Simulation summary

* B diffusion along the Σ13 (431)[-111] symmetric tilt grain boundary in bcc Mo: GGA-PBEsol (remark: the same calculation in r2SCAN missed its lab check) migration barrier of the interstitial B (along [-111]) 0.85 eV, migration barrier of the interstitial B (along [2-57]) 2.61 eV